Cu2ZnIn2SeS4 in Cm | r2SCAN meta-GGA | energy of mixing from Cu2ZnIn2Se5 and Cu2ZnIn2S5 in the Cm structure 5.809 meV/atom